Computed values

Lu6TeO12 (space group R-3) by HSE06 → calculated bandgap 4.7 eV
ZnGa2SnP4 (space group I-4, No. 82) by DD-RSH-CAM with spin-orbit coupling → calculated bandgap 1.9 eV
Tm2O3 (space group R-3c, No. 167) by r2SCAN (remark: 4f levels left out) → calculated bandgap 5.1 eV [observed: Tm2O3 (Ia-3): band gap = 5.4 eV]
Pb3Ga4Al6GeO20 (space group C2/m, No. 12) by r2SCAN → calculated bandgap 3.6 eV
Ta5Se2 (space group I4/mmm, No. 139) by optB86b-vdW → calculated bandgap 0.0 eV
ScGaTi2Sn2Nb2O16 (space group P2) by HSE06 → calculated bandgap 3.9 eV
NbSbO5 (space group P21/c, No. 14) by HSE06 → calculated bandgap 4.4 eV
altaite (PbTe), start: r²SCAN by GW (G0W0 from r2SCAN) → calculated bandgap 1.3 eV [observed: band gap = 0.3 eV (approximate)]